Computed values

Compound  Space group  System  Theory  Result
cesium sodium zirconium fluoride (CsNaZrF₆)  P312  -  DFT-r2SCAN  volume 20.8 Å3/atom
GaAl3As4  P-43m  +1.5% biaxial strain in the (001) plane  DFT-r2SCAN  ρ 4.030 g cm⁻³; nearest-neighbor distance averaged over all atoms 2.469 Å; smallest first-neighbour distance of gallium 2.476 Å; first-shell Ga bond distance (max.) 2.476 Å; out-of-plane strain normal to (001) -1.419 %